First-principles data

Formula & Symmetry & Functional & Remark & Top optical phonon [cm-1] \\
\hline
monoclinic AgAu$_{2}$ & C2/m, #12 & r²SCAN & without LO-TO splitting & 149 \\